DD-RSH-CAM run on ordered Hf0.5Zr0.5O2 (space group Cmmm), point defect Bi_Hf (remark: spin-orbit coupling matters here, and is left out; this method missed its lab check) finished: E(+1/-1) - E_VBM = 2.82 eV, E_CBM - E(+1/-1) = 3.63 eV
HSE06 run on wurtzite AlN (space group P63mc), Sb on N's site, in its lowest form at each charge (remark: not checked against measurements) finished: E(+1/0) - E_VBM = 2.00 eV, rate of change with pressure of E_T − E_V for the (+1/0) level = 10 meV/GPa, pressure coefficient of the (+1/0) transition level relative to the conduction band, as depth below the CBM = 33 meV/GPa
DD-RSH-CAM run on ferroelectric LiNbO3 (space group R3c), La on Nb's site (remark: less sure for a partly filled d or f shell) finished: E(+4/+2) - E_VBM = 1.95 eV, E_CBM - E(+4/+2) = 4.34 eV, E(+2/-2) - E_VBM = 2.47 eV, E_CBM - E(+2/-2) = 3.82 eV
r2SCAN with HSE06 band edges + a hydrogenic model with r2SCAN's band mass run on 4H-SiC, point defect Mg_i (remark: a lower state may be missing; the host's gap may be too narrow) finished: E(+2/+1) - E_VBM = 2.95 eV, E_CBM - E(+2/+1) = 0.19 eV, E(+1/0) - E_VBM = 3.09 eV, E_CBM - E(+1/0) = 0.05 eV
HSE06 run on monoclinic HfO2 (space group P21/c), interstitial N, net spin 0 μB at charge +3 and 1 μB at charge +2 finished: E(+3/+2) - E_VBM = 0.94 eV, E_CBM - E(+3/+2) = 4.78 eV
DD-RSH-CAM run on alpha-Al2O3 (space group R-3c), point defect N_i (remark: a lower state may be missing; the guest may have taken a host atom's site; the host's gap may be too wide; this method missed its lab check) finished: E(-1/-3) - E_VBM = 6.35 eV, E_CBM - E(-1/-3) = 3.63 eV
HSE06 run on 2% biaxially tensile-strained free-standing ML 2H-WSe2 containing one Nb_W defect (remark: such values missed their lab check) finished: E(0/-1) - E_VBM = 0.53 eV, E_CBM - E(0/-1) = 1.26 eV, ε(0/-1) vs. vacuum = -5.03 eV
HSE06 run on Cr adatom on a freestanding 2H-MoTe2 monolayer (remark: the same atoms are lower as another defect; such values missed their lab check) finished: E(+1/0) - E_VBM = 0.89 eV, E_CBM - E(+1/0) = 0.68 eV, ε(+1/0) vs. vacuum = -4.33 eV
HSE06 + a hydrogenic model with r2SCAN's band mass run on 2H-MoS2, point defect Er_Mo (remark: not checked against measurements; 4f levels left out) finished: E(0/-1) - E_VBM = 0.09 eV, E_CBM - E(0/-1) = 1.36 eV
G₀W₀@r2SCAN + r2SCAN+rVV10 relaxation energies run on In3AlAs4 (space group P-43m), Cu on In's site, an ordered alloy (remark: spin-orbit coupling matters here, and is left out; less sure for a partly filled d or f shell; not converged with the cell's size; not checked against measurements) finished: E(-1/-2) - E_VBM = 0.75 eV
r2SCAN+rVV10 run on an adatom of Pd on free-standing monolayer 1T-HfS2 (remark: depends on the cell's size; such values missed their lab check) finished: E(+2/+1) - E_VBM = -0.39 eV, E_CBM - E(+2/+1) = 2.02 eV, ε(+2/+1) vs. vacuum = -7.10 eV
HSE06 run on GaSb-I, point defect Ru_Ga (remark: an unsure finite-size correction; spin-orbit coupling matters here, and is left out; less sure for a partly filled d or f shell) finished: E(+1/0) - E_VBM = 0.17 eV, E_CBM - E(+1/0) = 0.71 eV